Simulation summary

| crystal | symmetry | theory | mean atoms-in-molecules (AIM) charge on Cs [e] | mean atoms-in-molecules (AIM) charge on Ag [e] | mean atoms-in-molecules (AIM) charge on In [e] | mean atoms-in-molecules (AIM) charge on F [e] |
|---|---|---|---|---|---|---|
| InAg2Cs3F9 | P-3m1 | r2SCAN meta-GGA | 0.92 | 1.03 | 2.16 | -0.78 |